[r²SCAN+rVV10] amorphous HfO2 with 6.7 OH per nm², reaction O-H* + Hf(MeCp)2Me(OMe) → O-Hf(MeCp)2Me* + MeOH (Hf(MeCp)2Me(OMe) = methoxo(methyl)bis(methylcyclopentadienyl)hafnium), 1.19 nm² cell (remark: not checked against measurements; one patch of a glass that a learned potential made): reaction energy (from the separated reactants to the adsorbed products) = -0.79 eV, reaction energy (from the separated reactants to the separated products) = -0.11 eV, reaction energy (from the separated reactants to the separated products, with the surface annealed) = -0.74 eV, desorption energy of the gaseous product = 0.68 eV
[HSE06 on r²SCAN geometries] amorphous indium gallium zinc oxide with an atomic ratio of In:Ga:Zn = 2:2:1, O atom (bonded to 1 In, 1 Ga and 1 Zn; 2.52 Å from the defect) at interstitial H (charge -1; as H on metal; nearest metals Zn at 1.6 Å, In at 2.3 Å, In at 2.6 Å, Ga at 3.4 Å and In at 3.6 Å) (remark: such values missed their lab check; a learned potential made the glass; usually not the lowest form at this charge): quadrupole coupling C_Q of ¹⁷O = 6.58 MHz
[harmonic transition-state theory on r²SCAN+rVV10//rev-vdW-DF2] *NH3 + *O → *NH2 + *OH on the mixed Al/Rh-terminated RhAl(110) surface (remark: the same calculation in rev-vdW-DF2 missed its lab check on barriers): log10 of the forward rate constant in s⁻¹ (200 °C, per site at unit coverages) = 4.0, log10 of the forward rate constant in s⁻¹ (300 °C, per site at unit coverages) = 5.4, log10 of the forward rate constant in s⁻¹ (400 °C, per site at unit coverages) = 6.3, log10 of the backward rate constant in s⁻¹ (300 °C, per site at unit coverages) = 8.1
[r2SCAN meta-GGA] amorphous indium gallium zinc oxide with an atomic ratio of In:Ga:Zn = 2:1:2, O atom (bonded to 2 In and 2 Zn; 3.47 Å from the defect) at an O vacancy (charge 0; the missing O was bonded to 2 In and 2 Zn; nearest metals Zn at 1.8 Å, In at 1.9 Å, Zn at 2.2 Å, In at 2.5 Å and In at 2.9 Å) (remark: not checked against measurements; a learned potential made the glass; it may ionize in a larger cell; with the core hole its sign may differ): initial-state O 1s binding-energy shift (relative to its element's mean in the defect-free film) = -0.21 eV, initial-state O 1s binding-energy shift (relative to the same atom without the defect) = -0.24 eV
[ωB97X-D3(BJ)] gaseous AlMe2(NH3)⁺, singlet, cation of: amminedimethylaluminium: zero-point energy = 3.009 eV
[r2SCAN meta-GGA] amorphous indium gallium zinc oxide with an atomic ratio of In:Ga:Zn = 3:1:2, In atom (neighbours O at 2.07, 2.08 and 2.12 Å; H at 1.76 Å; nearest metal Ga at 3.28 Å; 1.76 Å from the defect) at an O vacancy holding two H (charge +2; as one H on metal and a hydroxyl; the missing O was bonded to 2 In and 1 Ga; nearest metals In at 2.1 Å, In at 2.4 Å, Ga at 2.4 Å, Ga at 3.2 Å and Zn at 3.5 Å) (remark: not checked against measurements; a learned potential made the glass; without the cell's charged background, about 0.2 eV higher per unit of positive charge; with the core hole its sign may differ): initial-state In 1s binding-energy shift (relative to its element's mean in the defect-free film) = 0.57 eV, initial-state In 1s binding-energy shift (relative to the same atom without the defect) = 0.43 eV
[DD-r²SCAN] zinc-blende SiGe, silicon-site vacancy neighboring interstitial fluorine (V_Si–F_i), ordered-alloy cell, N↑ − N↓ equivalent to 0 μB with defect charge +1 and 1 μB with defect charge 0 (remark: the same atoms are lower as another defect; the carrier changes its orbital on the way; such barriers missed their lab check, and real ones can be far lower): Marcus capture barrier (electron capture at charge +1) = 0.75 eV, classical capture barrier from the configuration-coordinate curves (hole capture at charge 0) = 0.03 eV, Marcus capture barrier (hole capture at charge 0) = 0.02 eV
[B3LYP-D4/C-PCM with no outer waters] uncharged aqueous species [SrF(OH)(H2O)6], distorted dodecahedral, singlet: O-H bond length of the most positive H = 0.970 Å, zero-point energy = 403.0 kJ/mol, coordination number of Sr = 8
[HSE06 hybrid DFT] Al0.83Sc0.17N (wurtzite, compensated vacancies, cation sites 4.17% vacant, N sites 4.17% vacant), zero stress, one Al38Sc8N46 special quasirandom structure (SQS), single-domain: piezoelectric constant d33 = 16.4 pm/V, piezoelectric constant d31 = -5.8 pm/V, piezoelectric constant d15 = -2.6 pm/V, piezoelectric constant d33,f of a clamped film (along c) = 10.39 pm/V
[r²SCAN ΔSCF on r²SCAN+rVV10 geometries] bare r-TiO2(110) (rutile phase), surface Ti atom (bonded to 5 O, and to N of the adsorbate; 0.9 Å below the adsorbate-free surface's top heavy atom) beside the adsorbed product of the step SiMe3(NMe2) → SiMe3* + NMe2*, θ = 0.87 nm⁻² (remark: its lab check passed, but had no case like this; its calibration, in a metal, may not carry over; the product may have lower forms; less sure for a transition metal in a compound): core-level Ti 2p3/2 binding energy (from the vacuum level of the adsorbate-free surface, calibrated to one measured line) = 463.18 eV
[HSE06 on r²SCAN geometries] amorphous indium gallium zinc oxide with an atomic ratio of In:Ga:Zn = 4:1:1, In atom (bonded to 6 O at 2.11 to 2.32 Å), defect-free quenched configuration #4 (remark: such values missed their lab check, which had only other elements; a learned potential made the glass): quadrupole coupling C_Q of ¹¹⁵In = -230 MHz
[ωB97M-V/SMD//B3LYP-D4] H3O⁺-assisted cleavage of the Zr–O bond by HF in water for the ZrF3-OZr(OH)3 cluster model of ZrO2, pathway with the new ligand coordinating to the metal first, 3 additional explicit waters, preformed etchant complex at 1 mol/L (remark: this method missed its lab check; includes the metal's uptake of water; the metal may hold too few waters; forms with a further bridge, which can be much lower, were left out): electronic energy of the product complex relative to the separated reactants = -241.9 kJ/mol
[r2SCAN meta-GGA] cubic In2O3, oxygen self-interstitial (O_i), spin magnetic moments of 0 and 1 μB in charge states +2 and +1, respectively, metastable in charge state +2 (remark: one vibration describes it poorly; one charge would lose its carrier to a band; from an extrapolated curve; such barriers missed their lab check, and real ones can be far lower): classical capture barrier from the configuration-coordinate curves (electron capture at charge +2) = 0.19 eV
[HISS + one-dimensional multiphonon theory with HSE06 coupling] c-Si, germanium–vacancy pair (Ge_Si–V_Si), spin magnetic moments of 1 and 0 μB in charge states -1 and -2, respectively, metastable in charge state -1 (remark: one vibration describes it poorly; such values missed their lab check badly, and real capture can be far faster): direct multiphonon capture cross-section at 300 K (electron capture at charge -1) = 1.7e-18 cm²
[HSE06 on r²SCAN geometries] amorphous indium gallium zinc oxide with an atomic ratio of In:Ga:Zn = 1:2:1, Ga atom (bonded to 4 O; 3.03 Å from the defect) at interstitial H (charge -1; as H on metal; nearest metals Zn at 1.8 Å, In at 1.9 Å, Zn at 2.8 Å, Ga at 3.0 Å and Zn at 3.2 Å) (remark: such values missed their lab check; a learned potential made the glass; usually not the lowest form at this charge; includes a lasting rearrangement of the glass): quadrupole coupling C_Q of ⁷¹Ga = 39.1 MHz
[DD-PBE0 on HSE06 geometries] beta-Si3N4, carbon-for-nitrogen substitution neighboring interstitial hydrogen (C_N–H_i), charge -1, spin 1/2, on the N site with 3 Si at a mean 1.74 Å, about Cs symmetry, nucleus: Si with 4 N at 1.73 to 1.84 Å, with the most spin, mean of 2 alike (remark: this charge is never the stable one): net spin on the atom (in its Voronoi cell) = 0.222 electrons